bare Ru(0001) surface, surface Ru atom (bonded to 9 Ru, and to O of the adsorbate; level with the adsorbate-free surface's top heavy atom) beside reacted WOCl4 (split into Cl3OW (on Ru) and Cl (on Ru)), areal coverage of 0.99 per square nanometer by r2SCAN+rVV10 (remark: other products may be lower) => shortest Ru-Ru bond distance 2.57 Å, maximum Ru–Ru bond length 2.81 Å, Ru–O bond length to the adsorbate 2.11 Å
wurtzite GaN (P63mc), Co on Ga's site, charge -1, spin 3/2, about C3v symmetry, nucleus: Ga with 4 N at 1.92 to 1.96 Å, 3.16 Å from the atom with the most spin, mean of 3 alike by DFT-HSE06 (remark: the isotropic part lacks core polarization) => A_iso(⁶⁹Ga) 1.89 MHz, Ga-69 dipolar hyperfine constant A_dip (A∥ = A_iso + 2A_dip) 0.48 MHz